Simulation summary

rev-vdW-DF2 gives PtReSe<sub>4</sub> (space group P3m1) a mean atomic volume of 21.6 A^3/atom.